Task: estimate the result of a mean-field microkinetic model on RPBE//rev-vdW-DF2 (worse than guessing on published processes) for thermal atomic layer deposition of molybdenum on Mo(110) from bis(cyclopentadienyl)molybdenum dihydride with HCOOH as the co-reactant (doses: 10 Pa for 2 s then 100 Pa for 10 s, with 5 s purges) (remark: this model missed its lab check; the precursor already loosens a ligand as it lands; the model has no sink for the precursor's carbon, so any that stays limits growth; no sign that the precursor is stable).
Answer: highest temperature of the ALD window (scanned from 50 to 400 °C) 400 °C